DFT results

## Hf4C2AsTe [P-6m2], Ti atom occupying a Hf lattice site (site 1 of 2), on 1 of 16 sublattice sites
r2SCAN meta-GGA results
substitution energy: 0.30 eV

## Cu2CdSiS4 [Pmn21], Na atom occupying a Cd lattice site, on 1 of 4 sublattice sites
DFT (PBEsol) results
substitution energy: -0.46 eV

## Sc4CoNi3 [P4/mmm], Fe substituting for Ni (site 2 of 2), 1 in 12
MS-B86bl results
remark: doubtful: it includes the strain energy of another functional's geometry
substitution energy: 0.84 eV

## Sc2Rh5B2Ge [P4/mbm], Ta atom occupying a Sc lattice site, on 1 of 8 sublattice sites
HSE06 hybrid DFT results
remark: doubtful
substitution energy: 2.03 eV

## AgCu2PS4 [I-42m], Cd atom occupying a Cu lattice site, on 1 of 8 sublattice sites
vdW-DF-cx results
remark: doubtful: it includes the strain energy of another functional's geometry
substitution energy: 0.82 eV

## Hg2SiS4 [I-4], Ga atom occupying a Hg lattice site (site 2 of 2), on 1 of 10 sublattice sites
DFT-LDA results
remark: doubtful: it includes the strain energy of another functional's geometry
substitution energy: 0.07 eV

## Pt2Te3 [C2/m], Li atom occupying a Pt lattice site (next to 3 Pt and 3 Te), on 1 of 12 sublattice sites
TM results
remark: doubtful: it includes the strain energy of another functional's geometry
substitution energy: 0.60 eV

## Al7P6As [Imm2], Sn atom occupying an Al lattice site (site 1 of 4), on 1 of 14 sublattice sites
r2SCAN meta-GGA results
substitution energy: 2.35 eV

## antifluorite lithia, Ge atom occupying an O lattice site, on 1 of 16 sublattice sites
HSE06 hybrid DFT results
remark: doubtful: it includes the strain energy of another functional's geometry
substitution energy: 10.52 eV

## ordered Mg0.75Hg0.25Se [P-43m], Tl atom occupying a Hg lattice site, on 1 of 4 sublattice sites
r2SCAN+D4 results
substitution energy: 0.48 eV

## PdPtNi2Ge2 [P4mm], Ga atom occupying a Ge lattice site (next to 4 Ni, 1 Pd and 4 Pt), on 1 of 8 sublattice sites
DFT (PBEsol) results
substitution energy: -0.25 eV

## pyrite-type lead(IV) oxide [Pa-3], Sb atom occupying a Pb lattice site, on 1 of 8 sublattice sites
N12 results
remark: doubtful
substitution energy: -2.80 eV

## ordered WS0.25Se1.5Te0.25 [P3m1], Br atom occupying a Te lattice site, on 1 of 4 sublattice sites
r2SCAN+D3(BJ) results
substitution energy: 0.19 eV

## Al5BN3As3 [P3m1], O atom occupying a N lattice site (site 1 of 3), on 1 of 12 sublattice sites
HSE06 hybrid DFT results
remark: doubtful: it includes the strain energy of another functional's geometry
substitution energy: -0.73 eV

## SrRhAuGa2 [Cmme], Co substituting for Rh, 1 in 6
HSE06 hybrid DFT results
substitution energy: 2.28 eV

## Sr2AgGa3 [Fmmm], Zn atom occupying a Ga lattice site (site 1 of 2), on 1 of 18 sublattice sites
SevenNet-l3i5 (machine-learned potential) results
substitution energy: 0.35 eV